Computed values

compound	space group	case	theory	remark	result
scheelite-type BaWO4	I41/a	Na substituting for Ba, 1 in 8	BEEF-vdW	-	net spin magnetization integrated over the cell 0.997 μB; maximum local spin moment 0.059 μB
MnFe6Ga	P-6m2	-	LDA	doubtful: it includes the strain energy of another functional's geometry	heat of formation -0.06 eV per atom